amorphous indium gallium zinc oxide with an atomic ratio of In:Ga:Zn = 5:1:3, 11 non-hydroxyl O atoms (those within 4 Å of the defect) at interstitial H (charge +1; as a hydroxyl; nearest metals In at 2.5 Å, In at 2.6 Å, In at 2.7 Å, In at 2.7 Å and In at 3.0 Å) by r²SCAN (remark: not checked against measurements; a learned potential made the glass; without the cell's charged background, about 0.2 eV higher per unit of positive charge) → mean initial-state ΔEB(O 1s) relative to the same atoms with no defect 0.16 eV